Within ωB97M-V/SMD//B3LYP-D4 with no outer waters, [La(HO₂)(OH)(H₂O)₆]+ in water (distorted capped square antiprismatic, singlet, ligand bound by 1 O and 1 OH, protonated at coordinated O; ligand, in any protonation state: peroxide) is found to have a La–O(ligand) Wiberg bond index of 0.35, a Wiberg bond order from La to the ligand's OH of 0.20, a Wiberg bond index (WBI) between La and the hydroxo ligand of 0.48, a smallest Wiberg bond order among the La–OH2 bonds of 0.18 and a maximum La–OH₂ Wiberg bond index of 0.24.